gas-phase dissociative electron attachment e⁻ + GeMe3(OAc) → GeMe3 + OAc⁻ | PBE0-D3(BJ)//ωB97X-D3(BJ) (remark: not checked against measurements) | thermochemical threshold energy at 0 K 1.20 eV
wurtzite Al0.75Sc0.25N with O on 6.25% of the anion sites and compensating vacancies on 2.08% of the cation sites, (0001) film at -2% biaxial strain, one quasi-random Al35Sc12N45O3 cell | r2SCAN+rVV10 (remark: not checked against measurements) | lattice constant a 3.157 Å | lattice constant c 5.092 Å